DFT results

transition-state theory on HSE06-D3(BJ)//r2SCAN+rVV10 (no better than guessing on published processes) predicts that the initial uptake of SiH4 with no inhibitor on unpassivated Si(100) with a p(2×2) asymmetric-dimer structure compared to a-Al2O3 with 7.2 OH sites per square nanometer (precursor at 10 Pa) (remark: r2SCAN+rVV10 missed its lab check on sticking probabilities; first steps on ideal surfaces, not a film's selectivity; one patch of a glass that a learned potential made; the slab has a lower form; this approach missed its lab check on selectivity; uptake on Al2O3 is rough) has a log10 R_uptake(bare Si) − log10 R_uptake(Al2O3) at 400 °C of 4.6, a log10 R_uptake(bare Si) − log10 R_uptake(Al2O3) at 500 °C of 4.0 and a log10 R_uptake(bare Si) − log10 R_uptake(Al2O3) at 600 °C of 2.7.